With DFT (r2SCAN), we obtain for WScGdO₆ (Pna2₁, orthorhombic) a density of 7.21 g/cm³, an energy relative to competing phases of -22 meV/atom and an atomisation energy per atom of 6.92 eV per atom. Calculations on Fe2PdF6 (P42/mnm) with r²SCAN+U yield a density of 4.78 g/cm³ and an energy relative to competing phases of 185 meV/atom.